Computed values

According to r2SCAN-D4//ωB97X-D3(BJ) (ωB97X-V for some structures), the formation of RuHCl₄I from RuCl₄ and HI by gas-phase oxidative addition (remark: the same calculation in ωB97M-V missed its lab check on transition metals' reaction enthalpies; a ground state's spin is unsure; spin-contaminated; a species has a lower, rearranged form) has a reaction enthalpy at 298 K of 43.5 kJ/mol.
According to r²SCAN, I migration by the interstitial mechanism in CoSi (space group P213) (at rest I takes a site of Si and pushes that atom out) (remark: not checked against measurements; the small cell strains the interstitial, raising its energy; the small cell strains the saddle, raising its energy) has a migration barrier for diffusion in three dimensions (without zero-point energy) of 2.69 eV and a migration barrier for diffusion in three dimensions (with zero-point energy) of 2.69 eV.
At the LAK on r2SCAN geometries level, a Zn atom (bonded to 4 O; to 5 O without the defect; 2.56 Å from the defect) at an O vacancy (charge +2; the missing O was bonded to 1 In, 1 Ga and 2 Zn; nearest metals Zn at 2.6 Å, In at 2.6 Å, Ga at 2.7 Å, Zn at 2.8 Å and Ga at 3.2 Å) in amorphous In-Ga-Zn oxide (In:Ga:Zn = 1:1:4) (remark: such values missed their lab check; a learned potential made the glass) shows a quadrupole coupling C_Q of ⁶⁷Zn of 29.3 MHz.
At the r2SCAN+rVV10 level, the etch step (*O)SiF3 + CHF3(g) → *OCHF2 + SiF4(g) (CHF3 breaking the last Si-O back bond; once the site has reacted with 1 HF) on fluorine-terminated (0001) surface of α-quartz SiO$_{2}$ (9.7 F atoms per nm²) (simulation box with 1.44 nm² in-plane area) (remark: one edge is a state of the slab's back) shows a computed gap of the thin slab with its surface states (before the step) of 6.56 eV and a computed gap of the thin slab with its surface states (after the step, with any gaseous product gone) of 6.53 eV.
According to HISS, interstitial oxygen near the interface between amorphous Al$_{2}$O$_{3}$ and the underlying amorphous InGaZn$_{4}$O$_{7}$ (4.4 Å inside a-Al$_{2}$O$_{3}$ from interface 1, Al coordination number 3 (q = +2) and 4 (q = -2)) (remark: one site in one model; the defect moves or rebonds away from this site; the same calculation in HSE06 missed its lab check) has an effective correlation energy U (charge -1) of -1.89 eV.
At the r2SCAN molecular dynamics level, one impact of a neutral 50 eV Xe atom on pristine Si(100) in the p(2×2) asymmetric-dimer structure (normal impact, in-plane distance from the aim point 1.79 Å for outermost-layer Si and 0.84 Å for Si at depth 1.4 Å, sample at 0 K, depths referenced to the topmost host atom, negative outward) (remark: one trajectory, not a mean) shows a kinetic energy of the projectile (at 1.3 fs) of 50.01 eV, a kinetic energy of the projectile (at 8.9 fs) of 49.92 eV, a kinetic energy of the projectile (at 16.5 fs) of 49.53 eV, a kinetic energy of the projectile (at 24.1 fs) of 48.31 eV, a kinetic energy of the projectile (at 31.9 fs) of 45.44 eV and a kinetic energy of the projectile (at 40.1 fs) of 40.09 eV.
According to r²SCAN, N on O's site next to Sr on Hf's site in HfZrO4 (space group Pc) (polar orthorhombic phase, Hf and Zr in alternate (001) planes, charge +2, at a 3-fold site of O, C1 symmetry, local vibrational mode: the highest of 2) (remark: its lab check passed, but had no case like this) has a harmonic wavenumber of 1141 cm-1 and a harmonic wavenumber (¹⁵N in place of ¹⁴N at the defect's N) of 1119 cm-1.
At the r2SCAN ΔSCF on r2SCAN+rVV10 geometries level, a Cl atom (in Cl5W; bonded to W; Cl-W 2.26 Å; one of 2 alike) of reacted WCl6 (split into Cl5W (on Hf and O) and Cl (on Hf)) on clean monoclinic HfO$_{2}$($\bar{1}$11) slab (0.76 nm⁻² coverage) (remark: its lab check passed, but had no case like this; other products may be lower; less sure, as electrons probably drifted into a level that the hole pulls down) shows a core-level Cl 2p3/2 binding energy (from the vacuum level of the adsorbate-free surface, calibrated to one measured line) of 204.54 eV.
According to RPBE//rev-vdW-DF2, the reaction Al(N(CH3)2)3* + CuI* → Al(N(CH3)2)3I* + Cu* on Al/Cu-terminated θ-CuAl2(101) (remark: the path may rise further; only an estimate, as no saddle converged) has an activation barrier from the separately adsorbed reactants of 1.31 eV.
According to r²SCAN, a Si dangling bond (backed by two Si and one Ge, a model of the Pb1 centre) with added Br near the interface of SiO$_{2}$ on Si$_{0.75}$Ge$_{0.25}$(001) strained to the silicon lattice (Si$_{0.75}$Ge$_{0.25}$ side of interface 1, d = 1.0 Å) (remark: one site in one model; the site was built around H, so may be tight; a lower structure may be missing; its depth differs with its charge; not checked against measurements) has a binding energy (positive if bound) relative to a free Br atom (charge 0 before and after) of 2.36 eV, a binding energy (positive if bound) relative to a free Br atom (Fermi level at the VBM of Si0.75Ge0.25) of 2.36 eV, a binding energy (positive if bound) relative to a free Br atom (Fermi level at mid-gap of Si0.75Ge0.25) of 2.36 eV and a binding energy (positive if bound) relative to a free Br atom (Fermi level at the CBM of Si0.75Ge0.25) of 2.35 eV.
According to rev-vdW-DF2, an ordered monolayer of the carboxylic acid C7HF5O2 (R-COOH → RCOO* + H*, R = pentafluorophenyl, H* on a surface anion) on bare AlN(10-10) (2.59 molecules per nm², 2 per cell) (remark: this kind of calculation missed its lab check; such changes were mostly too negative) has a change in work function on coating (the step in the vacuum level, with no band bending) of -0.75 eV.
At the transition-state theory on ωB97M-V//r2SCAN+rVV10 with a CCSD(T) cluster correction level, the reaction O-H* + AlMe3 → O-AlMe2* + CH4 (first ligand exchange) on mixed OH- and H-terminated Ge(100)-(2×1), one of each on every dimer, OH all on one side of the dimer row (slab model with a 1.28 nm² lateral cell) (remark: r2SCAN+rVV10 missed its lab check on barriers) shows a log10 of the rate of crossing the barrier in s⁻¹ (from the gas at 1 Torr, per free site, 300 °C) of 4.1, a log10 of the rate of crossing the barrier in s⁻¹ (from the gas at 1 Torr, per free site, 400 °C) of 3.5, a log10 of the rate constant of crossing the barrier in s⁻¹ (from the adsorbed state, 100 °C) of 0.7, a log10 of the rate constant of crossing the barrier in s⁻¹ (from the adsorbed state, 200 °C) of 3.3, a log10 of the rate constant of crossing the barrier in s⁻¹ (from the adsorbed state, 300 °C) of 5.0 and a log10 of the rate constant of crossing the barrier in s⁻¹ (from the adsorbed state, 400 °C) of 6.2.